1. B2 ScIr in Pm-3m, (111) surface, ending in half a plane of Ir over Sc: r²SCAN mean tensile surface stress (τ11 + τ22)/2 2.3 N/m
2. Pb2As3O6Br in P21/m, (001) surface, ending in Br over As: r²SCAN mean tensile surface stress (τ11 + τ22)/2 0.0 N/m
3. FeSnF6 in P-1, (110) surface, ending in F over 2 F: r²SCAN+U mean tensile surface stress (τ11 + τ22)/2 0.2 N/m
4. Ag6GeO4(SO4) in I41/amd, (112) surface, ending in Ag over O: r²SCAN mean tensile surface stress (τ11 + τ22)/2 -0.5 N/m
5. (0001)-oriented ScTiN2 surface in R-3m, outermost layer a half layer of Sc, subsurface N: r²SCAN mean tensile surface stress (τ11 + τ22)/2 1.6 N/m
6. (001)-oriented LiGe surface in I41/amd, outermost layer Li, subsurface Ge: r²SCAN mean tensile surface stress (τ11 + τ22)/2 1.3 N/m
7. (100)-oriented TaV4W surface in F-43m, outermost layer a half layer of Ta, subsurface 2 V: r²SCAN mean tensile surface stress (τ11 + τ22)/2 3.7 N/m
8. (10-11)-oriented 1T-SiTe2 surface, outermost layer Te, subsurface Si: r²SCAN+rVV10 mean tensile surface stress (τ11 + τ22)/2 0.6 N/m
9. (0001)-oriented corundum-type Ga2O3 surface, outermost layer Ga, subsurface 3 O: r²SCAN mean tensile surface stress (τ11 + τ22)/2 -2.7 N/m
10. (110)-oriented Sc4S3 surface in Cmmm, outermost layer a half layer of S, subsurface 2 Sc: r²SCAN mean tensile surface stress (τ11 + τ22)/2 1.2 N/m
11. (010)-oriented CuAu2F8 surface in P21/c, outermost layer F, subsurface Au: r²SCAN mean tensile surface stress (τ11 + τ22)/2 -0.2 N/m
12. (100)-oriented InVF4 surface in C2/c, outermost layer a half layer of In, subsurface F: r²SCAN+U mean tensile surface stress (τ11 + τ22)/2 0.3 N/m
13. (001)-oriented C14H10Li2O6 surface in P21/c, outermost layer H, subsurface H, H and O: r²SCAN+rVV10 mean tensile surface stress (τ11 + τ22)/2 0.1 N/m
14. (001)-oriented Ni3Ge4 surface in C2/m, outermost layer NiGe, subsurface Ge: r²SCAN mean tensile surface stress (τ11 + τ22)/2 0.5 N/m
15. (001)-oriented SeS surface in Fddd, outermost layer Se, subsurface 2 S: r²SCAN+rVV10 mean tensile surface stress (τ11 + τ22)/2 -0.1 N/m
16. (010)-oriented Ca5P8 surface in C2/m, outermost layer Ca, subsurface Ca and 2 P: r²SCAN mean tensile surface stress (τ11 + τ22)/2 0.3 N/m
17. Sc5S7 in C2/m, (010) surface, ending in Sc5S7 over Sc5S7: r²SCAN mean tensile surface stress (τ11 + τ22)/2 0.8 N/m
18. (101)-oriented BaNiGe surface in Pnma, outermost layer Ba, subsurface BaGe: r²SCAN mean tensile surface stress (τ11 + τ22)/2 0.6 N/m
19. (0001)-oriented NiNb4S8 surface in P63/mmc, outermost layer a half layer of Ni, subsurface 4 S: r²SCAN mean tensile surface stress (τ11 + τ22)/2 -0.3 N/m
20. (100)-oriented La2W2Si2C surface in C2/m, outermost layer a half layer of C, subsurface La: r²SCAN mean tensile surface stress (τ11 + τ22)/2 0.8 N/m
21. VAs2 in C2/m, (10-1) surface, ending in As over As and V: r²SCAN mean tensile surface stress (τ11 + τ22)/2 1.9 N/m
22. (110)-oriented wurtzite-stannite Cu2MgSiSe4 surface, outermost layer MgSe, subsurface CuSe: r²SCAN mean tensile surface stress (τ11 + τ22)/2 -0.3 N/m
23. (101)-oriented β1-PdZn surface, outermost layer PdZn, subsurface PdZn: r²SCAN mean tensile surface stress (τ11 + τ22)/2 2.3 N/m
24. (001)-oriented TaNb11 surface in Immm, outermost layer 4 Nb, subsurface TaNb3: r²SCAN mean tensile surface stress (τ11 + τ22)/2 1.1 N/m